DFT results

Calculations on decomposition of adsorbed CH3CH to adsorbed CH3 and adsorbed CH on the Ru(10-15) surface with harmonic transition-state theory on rev-vdW-DF2 (remark: this method missed its lab check on barriers) yield a log10 of the forward rate coefficient in s⁻¹ at 200 °C of 4.0, a log10 of the forward rate coefficient in s⁻¹ at 300 °C of 5.5, a log10 of the forward rate coefficient in s⁻¹ at 400 °C of 6.6 and a log10(k_rev/s⁻¹) at 300 °C, per site at unit coverages of -0.9.